Calculated properties

crystal	symmetry	system	theory	remark	result
beta-Si3N4	P63/m	Ta on Si's site, net spin 0 μB at charge -1 and 1 μB at charge -2	hybrid DFT (HSE06)	the spin is unsure; such values missed their lab check	relaxation energy (charge -1, from the geometry of charge -2) 0.77 eV; Huang Rhys factor (charge -1, from the geometry of charge -2) 17; effective phonon energy (charge -1, along the -1/-2 configuration coordinate) 36 meV; relaxation energy (charge -2, from the geometry of charge -1) 0.74 eV; Huang Rhys factor (charge -2, from the geometry of charge -1) 16; effective phonon energy (charge -2, along the -1/-2 configuration coordinate) 37 meV
monoclinic HfO2	-	N-on-O substitution, O site in a shell of 3 Hf, mean radius 2.08 Å, charge states +3 and +2 with net moments of 0 μB and 1 μB respectively, the +2 state being metastable	DD-r2SCAN	one charge is never the lowest (negative U); a lower electronic state was found; such values missed their lab check	relaxation energy (charge +3, from the geometry of charge +2) 2.00 eV; relaxation energy (charge +2, from the geometry of charge +3) 4.24 eV
α-quartz SiO2	-	Li in an interstitial position, M_tot = 0 μ_B at q = +1, M_tot = 1 μ_B at q = 0	HISS	one charge is never the lowest (negative U); such values missed their lab check	relaxation energy (charge +1, from the geometry of charge 0) 3.31 eV; Huang Rhys factor (charge +1, from the geometry of charge 0) 88; effective phonon energy (charge +1, along the +1/0 configuration coordinate) 35 meV; effective phonon energy (charge 0, along the +1/0 configuration coordinate) 38 meV; emission width at 0 K (hole capture at charge 0) 0.84 eV
c-Si	-	substitutional Pt, M_tot = 1 μ_B at q = +1, M_tot = 0 μ_B at q = 0	hybrid DFT (HSE06)	the spin is unsure; such values missed their lab check	relaxation energy (charge +1, from the geometry of charge 0) 0.15 eV; Huang Rhys factor (charge +1, from the geometry of charge 0) 12; effective phonon energy (charge +1, along the +1/0 configuration coordinate) 12 meV; relaxation energy (charge 0, from the geometry of charge +1) 0.18 eV; Huang Rhys factor (charge 0, from the geometry of charge +1) 9.5; effective phonon energy (charge 0, along the +1/0 configuration coordinate) 19 meV